First-principles data

| crystal | space group | method | remark | result |
|---|---|---|---|---|
| Ca5Co2O12Sc2 | C2 | r2SCAN+U and HSE06 | signs depend on the cell's orientation | piezoelectric stress coefficient e14 0.03 C m⁻²; piezoelectric stress coefficient e16 -0.09 C m⁻²; piezoelectric stress coefficient e21 0.05 C m⁻²; piezoelectric stress coefficient e22 0.07 C m⁻²; piezoelectric stress coefficient e23 0.09 C m⁻²; piezoelectric stress coefficient e25 -0.03 C m⁻² |
| CuMgInTe3 | Cm | r2SCAN+rVV10 and r2SCAN | signs depend on the cell's orientation | piezoelectric stress coefficient e31 0.02 C m⁻²; piezoelectric stress coefficient e32 0.03 C m⁻²; piezoelectric stress coefficient e33 -0.06 C m⁻²; piezoelectric stress coefficient e35 -0.04 C m⁻² |
| O9TiV3 | Cc | r2SCAN+U and HSE06 | signs depend on the cell's orientation | piezoelectric stress coefficient e11 -0.24 C m⁻²; piezoelectric stress coefficient e12 -0.16 C m⁻²; piezoelectric stress coefficient e13 0.01 C m⁻²; piezoelectric stress coefficient e15 -0.10 C m⁻²; piezoelectric stress coefficient e24 0.02 C m⁻²; piezoelectric stress coefficient e26 0.11 C m⁻² |
| Bi7Ta3O18 | P1 | DFT (r2SCAN) | signs depend on the cell's orientation | piezoelectric stress coefficient e31 -0.38 C m⁻²; piezoelectric stress coefficient e32 -0.54 C m⁻²; piezoelectric stress coefficient e33 0.22 C m⁻²; piezoelectric stress coefficient e34 -0.02 C m⁻²; piezoelectric stress coefficient e35 0.09 C m⁻²; piezoelectric stress coefficient e36 0.33 C m⁻² |
| 3R-molybdenum ditelluride | - | r2SCAN+rVV10 and r2SCAN | signs depend on the cell's orientation | piezoelectric stress coefficient e15 0.05 C m⁻²; piezoelectric stress coefficient e22 -0.62 C m⁻²; piezoelectric stress coefficient e31 0.00 C m⁻²; piezoelectric stress coefficient e33 0.11 C m⁻² |
| Ca4MgNi3O24Si8 | C2 | r2SCAN+U and HSE06 | signs depend on the cell's orientation | piezoelectric stress coefficient e34 0.02 C m⁻²; piezoelectric stress coefficient e36 0.00 C m⁻² |
| ordered AgInTe0.5S1.5 | C2 | r2SCAN+rVV10 and r2SCAN | signs depend on the cell's orientation | piezoelectric stress coefficient e14 0.03 C m⁻²; piezoelectric stress coefficient e16 -0.24 C m⁻²; piezoelectric stress coefficient e21 -0.32 C m⁻²; piezoelectric stress coefficient e22 -0.09 C m⁻²; piezoelectric stress coefficient e23 0.16 C m⁻²; piezoelectric stress coefficient e25 0.15 C m⁻² |
| As2Mg2Zn | P3m1 | DFT (r2SCAN) | signs depend on the cell's orientation | piezoelectric stress coefficient e15 -0.72 C m⁻²; piezoelectric stress coefficient e22 -0.01 C m⁻²; piezoelectric stress coefficient e31 0.45 C m⁻²; piezoelectric stress coefficient e33 -1.67 C m⁻² |
| Al5As2PSe3 | Pmm2 | DFT (r2SCAN) | signs depend on the cell's orientation | piezoelectric stress coefficient e15 0.11 C m⁻²; piezoelectric stress coefficient e24 0.17 C m⁻²; piezoelectric stress coefficient e31 0.05 C m⁻²; piezoelectric stress coefficient e32 0.06 C m⁻²; piezoelectric stress coefficient e33 0.01 C m⁻² |
| LiMnO4·3H2O | P63mc | r2SCAN+rVV10 and r2SCAN | signs depend on the cell's orientation | piezoelectric stress coefficient e15 -0.06 C m⁻²; piezoelectric stress coefficient e31 0.03 C m⁻²; piezoelectric stress coefficient e33 0.04 C m⁻² |
| GeV4S8 | F-43m | r2SCAN+U and PBEsol+U | signs depend on the cell's orientation | piezoelectric stress coefficient e34 0.04 C m⁻²; piezoelectric stress coefficient e36 -0.16 C m⁻² |
| Ca2Bi10O17 | P1 | r2SCAN+rVV10 and r2SCAN | signs depend on the cell's orientation | piezoelectric stress coefficient e31 0.43 C m⁻²; piezoelectric stress coefficient e32 0.53 C m⁻²; piezoelectric stress coefficient e33 0.21 C m⁻²; piezoelectric stress coefficient e34 0.01 C m⁻²; piezoelectric stress coefficient e35 -0.09 C m⁻²; piezoelectric stress coefficient e36 0.15 C m⁻² |
| ordered Mg0.5Zn0.5Se | P-4m2 | r2SCAN+rVV10 and r2SCAN | signs depend on the cell's orientation | piezoelectric stress coefficient e15 -0.17 C m⁻²; piezoelectric stress coefficient e31 -0.13 C m⁻² |
| wurtzite ZnTe | P63mc | r2SCAN+rVV10 and r2SCAN | signs depend on the cell's orientation | piezoelectric stress coefficient e15 -0.01 C m⁻²; piezoelectric stress coefficient e31 -0.01 C m⁻²; piezoelectric stress coefficient e33 -0.10 C m⁻² |
| NH4NaSO4·2H2O | P212121 | r2SCAN+rVV10 and r2SCAN | signs depend on the cell's orientation | piezoelectric stress coefficient e14 -0.01 C m⁻²; piezoelectric stress coefficient e25 0.03 C m⁻²; piezoelectric stress coefficient e36 -0.01 C m⁻² |
| CaMg3Si4O12 | C2 | DFT (r2SCAN) | signs depend on the cell's orientation | piezoelectric stress coefficient e34 -0.08 C m⁻²; piezoelectric stress coefficient e36 -0.01 C m⁻² |
| Ge2LiN3 | Cmc21 | DFT (r2SCAN) | signs depend on the cell's orientation | piezoelectric stress coefficient e15 0.30 C m⁻²; piezoelectric stress coefficient e24 0.12 C m⁻²; piezoelectric stress coefficient e31 0.28 C m⁻²; piezoelectric stress coefficient e32 0.20 C m⁻²; piezoelectric stress coefficient e33 -0.68 C m⁻² |
| Mn2FeNbO6 | R3 | r2SCAN+U and HSE06 | signs depend on the cell's orientation | piezoelectric stress coefficient e11 -0.10 C m⁻²; piezoelectric stress coefficient e14 0.23 C m⁻²; piezoelectric stress coefficient e15 1.42 C m⁻²; piezoelectric stress coefficient e22 0.76 C m⁻²; piezoelectric stress coefficient e31 0.97 C m⁻²; piezoelectric stress coefficient e33 2.66 C m⁻² |
| ZrTi2O6 | P1 | DFT (r2SCAN) | signs depend on the cell's orientation | piezoelectric stress coefficient e21 0.00 C m⁻²; piezoelectric stress coefficient e22 0.14 C m⁻²; piezoelectric stress coefficient e23 0.02 C m⁻²; piezoelectric stress coefficient e24 0.00 C m⁻²; piezoelectric stress coefficient e25 0.28 C m⁻²; piezoelectric stress coefficient e26 -0.21 C m⁻² |
| FHo4Na5O16Si4 | I-4 | DFT (r2SCAN) | signs depend on the cell's orientation | piezoelectric stress coefficient e14 -0.07 C m⁻²; piezoelectric stress coefficient e15 -0.01 C m⁻²; piezoelectric stress coefficient e31 -0.31 C m⁻²; piezoelectric stress coefficient e36 -0.11 C m⁻² |
| LaNb3O9 | C2 | DFT (r2SCAN) | signs depend on the cell's orientation | piezoelectric stress coefficient e34 6.60 C m⁻²; piezoelectric stress coefficient e36 0.14 C m⁻² |
| B4Ga8O18 | Cm | DFT (r2SCAN) | signs depend on the cell's orientation | piezoelectric stress coefficient e11 0.15 C m⁻²; piezoelectric stress coefficient e12 -0.07 C m⁻²; piezoelectric stress coefficient e13 0.21 C m⁻²; piezoelectric stress coefficient e15 -0.14 C m⁻²; piezoelectric stress coefficient e24 0.08 C m⁻²; piezoelectric stress coefficient e26 0.00 C m⁻² |
| ordered Mg0.5Cd0.5Se | Cm | r2SCAN+rVV10 and r2SCAN | signs depend on the cell's orientation | piezoelectric stress coefficient e11 -0.15 C m⁻²; piezoelectric stress coefficient e12 0.19 C m⁻²; piezoelectric stress coefficient e13 -0.01 C m⁻²; piezoelectric stress coefficient e15 -0.26 C m⁻²; piezoelectric stress coefficient e24 0.07 C m⁻²; piezoelectric stress coefficient e26 0.15 C m⁻² |
| ordered Mg0.5Cd0.5Te0.25Se0.75 | C2 | r2SCAN+rVV10 and r2SCAN | signs depend on the cell's orientation | piezoelectric stress coefficient e34 -0.18 C m⁻²; piezoelectric stress coefficient e36 -0.12 C m⁻² |
| Al3AsTe3 | Cm | r2SCAN+rVV10 and r2SCAN | signs depend on the cell's orientation | piezoelectric stress coefficient e31 0.08 C m⁻²; piezoelectric stress coefficient e32 0.09 C m⁻²; piezoelectric stress coefficient e33 0.05 C m⁻²; piezoelectric stress coefficient e35 -0.04 C m⁻² |
| PdRuSb2Zr2 | I-42d | DFT (r2SCAN) | signs depend on the cell's orientation | piezoelectric stress coefficient e14 0.35 C m⁻²; piezoelectric stress coefficient e36 0.48 C m⁻² |
| CFeO5 | P1 | r2SCAN+U+rVV10 and HSE06 | signs depend on the cell's orientation | piezoelectric stress coefficient e11 0.30 C m⁻²; piezoelectric stress coefficient e12 0.12 C m⁻²; piezoelectric stress coefficient e13 -0.16 C m⁻²; piezoelectric stress coefficient e14 -0.02 C m⁻²; piezoelectric stress coefficient e15 -0.01 C m⁻²; piezoelectric stress coefficient e16 0.46 C m⁻² |
| gallium monoxide (GaO) | Imm2 | DFT (r2SCAN) | signs depend on the cell's orientation | piezoelectric stress coefficient e15 -0.07 C m⁻²; piezoelectric stress coefficient e24 -0.04 C m⁻²; piezoelectric stress coefficient e31 0.35 C m⁻²; piezoelectric stress coefficient e32 0.65 C m⁻²; piezoelectric stress coefficient e33 0.94 C m⁻² |
| AlNb3O24P6 | R3 | DFT (r2SCAN) | signs depend on the cell's orientation | piezoelectric stress coefficient e11 0.02 C m⁻²; piezoelectric stress coefficient e14 -0.07 C m⁻²; piezoelectric stress coefficient e15 0.06 C m⁻²; piezoelectric stress coefficient e22 0.06 C m⁻²; piezoelectric stress coefficient e31 -0.04 C m⁻²; piezoelectric stress coefficient e33 -0.11 C m⁻² |
| ZrCoBi | F-43m | DFT (r2SCAN) | signs depend on the cell's orientation | piezoelectric stress coefficient e14 -0.79 C m⁻² |
| O9V3Zr | Cc | r2SCAN+U and HSE06 | signs depend on the cell's orientation | piezoelectric stress coefficient e31 -0.16 C m⁻²; piezoelectric stress coefficient e32 -0.19 C m⁻²; piezoelectric stress coefficient e33 0.01 C m⁻²; piezoelectric stress coefficient e35 0.01 C m⁻² |
| ordered Mg0.5Cd0.5S | R3m | DFT (r2SCAN) | signs depend on the cell's orientation | piezoelectric stress coefficient e15 0.15 C m⁻²; piezoelectric stress coefficient e22 0.25 C m⁻²; piezoelectric stress coefficient e31 0.17 C m⁻²; piezoelectric stress coefficient e33 -0.36 C m⁻² |